DFT results

Compound; System; Method; Remark; tr(ε^S)/3 (static, relative); ε_min^S (static, smallest principal value); Intermediate principal value of the clamped static dielectric tensor; Greatest principal value of the static relative permittivity tensor at zero strain change
tetragonal (P42/nmc) HfO2 with Sn on 6.25% of the cation sites; stress-free, one quasi-random Hf30Sn2O64 cell; r2SCAN meta-GGA; "the same calculation in r2SCAN+rVV10 missed its lab check; the tetragonal cell is distorted, and is tetragonal only on average; linear only in small fields; functionals disagree widely"; 31.4; 16.8; 25.9; 51.7
monoclinic (P21/c) Hf0.5Zr0.5O2 with Co on 3.12% of the cation sites and compensating vacancies on 1.56% of the O sites; stress-free, one quasi-random Zr16Hf15CoO63 cell; r²SCAN+rVV10; -; 18.2; 15.1; 19.2; 20.4